Compound, System, Functional, d_min(Mo_molecule–Pt_surface) [Å], "Δz of the precursor's Mo from the undisturbed layer's top heavy atom, positive above it [Å]", Q_Bader(adsorbate) [e]
bare Pt(111), "MoO2Cl2 adsorbed on a full inhibitor layer of (dimethylamino)trimethylsilane (bound by SiMe3(NMe2) → SiC5H14N* + ½ H2; 1.8 per nm²), less one molecule per cell,, 1.67 nm² cell", r2SCAN+rVV10, 2.74, -2.6, -0.52